Computed values

- zinc manganese aluminum oxide ZnMn3Al8O16 in P-4m2: r2SCAN+U (remark: the magnetic order is undecided) net magnetization 0.2 μ_B/atom